{"formula": "Au2Co2Se5", "sg": "C2/m", "xc": "r2SCAN+rVV10", "enthalpy of formation [eV/atom]": -0.1}
{"formula": "Cr2PoTe2", "sg": "C2/c", "xc": "DFT-r2SCAN", "maximum local moment m_max [μB]": 3.44, "net magnetization [T]": 0.53, "abs(P(EF)) [%]": 67, "energy by which FM order is favored over the best competing order [meV per magnetic atom]": 39}
{"formula": "Pd2Co6B", "sg": "P4/mmm", "xc": "DFT-r2SCAN", "shear modulus of elasticity [GPa]": 58, "Young's modulus of elasticity [GPa]": 158}
{"formula": "CuBaLi3Te3", "sg": "Pmm2", "xc": "r2SCAN+rVV10", "compression modulus [GPa]": 37}
{"formula": "GaCoGe2", "sg": "R-3m", "xc": "DFT-r2SCAN", "average volume per atom [Å^3/atom]": 17}
{"formula": "BiIrCo2", "sg": "Pmmn", "xc": "r2SCAN+rVV10", "calculated Eg [eV]": 0.0}
{"formula": "CaCo3Cu5", "sg": "P2/m", "xc": "DFT-r2SCAN", "enthalpy of formation [eV/atom]": 0.0}
{"formula": "Na2AlIO6", "sg": "R3", "xc": "r2SCAN+rVV10", "mass density [g cm⁻³]": 4.24, "cohesive energy per atom [eV/atom]": 4.18}
{"formula": "ZrScSrN3", "sg": "P2_1/m", "xc": "DFT-r2SCAN", "net spin moment [μB/atom]": 0.0}
{"formula": "copper molybdate-III", "sg": "P-1", "xc": "r2SCAN+U", "remark": "not an altermagnet", "maximum spin polarization of the current over all directions [%]": 0.00, "maximum altermagnetic splitting ΔE_max [eV]": 0.00, "average altermagnetic spin splitting [eV]": 0.000}
{"formula": "RuTi2O", "sg": "P2_1/m", "xc": "DFT-r2SCAN", "net spin moment [μB/atom]": 0.0}
{"formula": "SrCdI4", "sg": "Cmcm", "xc": "DFT-HSE06", "calculated Eg [eV]": 3.4}
{"formula": "Pd6Fe2B", "sg": "Fm-3m", "case": "(111) face", "xc": "DFT-r2SCAN", "workfunction [eV]": 4.8}
{"formula": "CuLaBa3As4", "sg": "P2_1/c", "xc": "DFT-r2SCAN", "mass density [g cm⁻³]": 5.27, "energy above the convex hull of competing phases [meV per atom]": 50, "cohesive energy per atom [eV/atom]": 4.06, "total density of states (TDOS) at EF [per eV per atom]": 0.29}
{"formula": "Ni9Ge", "sg": "P4/mmm", "case": "u: 6.5, double counting: fixed, bands: pbesol, kelvin: 600", "xc": "PBEsol+DMFT at 600 K with U = 6.5 eV and a fixed double counting", "proportion of states on the magnetic ions at the poorer edge of the DMFT band gap, defined as 0 if the gap is absent or set by a broad band [%]": 0.00}
{"formula": "WHfO4", "sg": "Pmc2_1", "xc": "r2SCAN+U", "average volume per atom [Å^3/atom]": 14}